| Formula | Space group | Method | Hf 5d PDOS at E$_{F}$ (states/eV/Hf atom) | Ti 3d PDOS at E$_{F}$ (states/eV/Ti atom) | Zn 3d PDOS at E$_{F}$ (states/eV/Zn atom) |
|---|---|---|---|---|---|
| cubic HfTiZn$_{4}$ | F$\bar{4}$3m | r2SCAN | 0.52 | 0.95 | 0.012 |